First-principles data

- GaAs:Zn (F-43m, N_Zn = 8.1×10²⁰ cm⁻³, 3.7% of Ga sites), periodic dopants in the neutral charge state, lattice vectors of the r2SCAN-relaxed undoped host, spin-orbit effects omitted: HSE06 on r²SCAN geometries (remark: not checked against measurements) Fermi energy measured down from the top of the valence band in the dopant-free host with as many holes and a uniform neutralizing background 0.264 eV
- Si3Ge (space group P-4m2) in which Ga replaces 6.25% of the Ge atoms (7.5×10²⁰ cm⁻³), ordered alloy supercell, periodic charge-neutral doping, pristine r2SCAN lattice constants, SOC not included: r²SCAN (remark: not checked against measurements) distance of the Fermi level below the top of the valence band when as many holes are added to the undoped host's rigid bands 0.285 eV, N(EF) of the undoped host with rigid bands at the same hole concentration 4.4e+21 per eV per cm³
- SiGe:B (F-43m, N_B = 7.3×10²⁰ cm⁻³, 3.12% of Si sites), ordered alloy supercell, periodic charge-neutral doping, pristine r2SCAN lattice constants, SOC not included: HSE06 on r²SCAN geometries (remark: not checked against measurements) Fermi energy measured down from the top of the valence band in the dopant-free host with as many holes and a uniform neutralizing background 0.295 eV
- GaAs:Ge (F-43m, N_Ge = 6.9×10²⁰ cm⁻³, 3.12% of As sites), periodic dopants in the neutral charge state, lattice vectors of the r2SCAN-relaxed undoped host, spin-orbit effects omitted: LAK on r²SCAN geometries (remark: not checked against measurements) distance of the Fermi level below the top of the valence band when as many holes are added to the undoped host's rigid bands 0.222 eV, N(EF) of the undoped host with rigid bands at the same hole concentration 4.9e+21 per eV per cm³
- WS2 (2H polytype, P63/mmc) containing 7.7×10²⁰ Nb atoms per cm³ on 4.17% of its W lattice sites, bulk layered compound, periodic impurities in the neutral charge state, lattice vectors from r2SCAN+rVV10 before doping, SOC off: LAK on r²SCAN+rVV10 geometries (remark: not checked against measurements) distance of the Fermi level below the top of the valence band when as many holes are added to the undoped host's rigid bands 0.437 eV, N(EF) of the undoped host with rigid bands at the same hole concentration 3e+21 per eV per cm³
- germanium (space group Fd-3m) substitutionally doped with thallium to 3.4×10²⁰ atoms/cm³ (0.781 atomic percent), neutral dopants in a periodic supercell, undoped r2SCAN lattice parameters, without SOC, CBM taken at L: LAK on r²SCAN geometries (remark: not checked against measurements) distance of the Fermi level below the top of the valence band when as many holes are added to the undoped host's rigid bands 0.209 eV, N(EF) of the undoped host with rigid bands at the same hole concentration 2.6e+21 per eV per cm³
- SiGe:In (F-43m, N_In = 2.2×10²⁰ cm⁻³, 0.926% of Ge sites), ordered alloy supercell, periodic charge-neutral doping, pristine r2SCAN lattice constants, SOC not included: r²SCAN (remark: not checked against measurements) Fermi energy measured down from the top of the valence band in the dopant-free host with as many holes and a uniform neutralizing background 0.137 eV
- MoS2 (2H polytype, P63/mmc) containing 7.7×10²⁰ As atoms per cm³ on 2.08% of its S lattice sites, bulk layered compound, periodic impurities in the neutral charge state, lattice vectors from r2SCAN+rVV10 before doping, SOC off: LAK on r²SCAN+rVV10 geometries (remark: not checked against measurements) distance of the Fermi level below the top of the valence band when as many holes are added to the undoped host's rigid bands 0.386 eV, N(EF) of the undoped host with rigid bands at the same hole concentration 3.3e+21 per eV per cm³
- SiGe:Ga (F-43m, N_Ga = 8.7×10²⁰ cm⁻³, 3.7% of Ge sites), ordered alloy supercell, periodic charge-neutral doping, pristine r2SCAN lattice constants, SOC not included: TASK on r²SCAN geometries (remark: not checked against measurements) Fermi energy measured down from the top of the valence band in the dopant-free host with as many holes and a uniform neutralizing background 0.364 eV
- SiGe:Al (F-43m, N_Al = 3.7×10²⁰ cm⁻³, 1.56% of Si sites), ordered alloy supercell, periodic charge-neutral doping, pristine r2SCAN lattice constants, SOC not included: TASK on r²SCAN geometries (remark: not checked against measurements) Fermi energy measured down from the top of the valence band in the dopant-free host with as many holes and a uniform neutralizing background 0.213 eV
- Si (Fd-3m) with B on 1.56% of the Si sites (7.7×10²⁰ cm⁻³), periodic array of neutral dopants, at the undoped r2SCAN lattice, no spin-orbit coupling: HSE06 on r²SCAN geometries (remark: not checked against measurements) Fermi energy measured down from the top of the valence band in the dopant-free host with as many holes and a uniform neutralizing background 0.259 eV
- SiGe:Al (F-43m, N_Al = 8.7×10²⁰ cm⁻³, 3.7% of Ge sites), ordered alloy supercell, periodic charge-neutral doping, pristine r2SCAN lattice constants, SOC not included: r²SCAN (remark: not checked against measurements) distance of the Fermi level below the top of the valence band when as many holes are added to the undoped host's rigid bands 0.328 eV, N(EF) of the undoped host with rigid bands at the same hole concentration 4.3e+21 per eV per cm³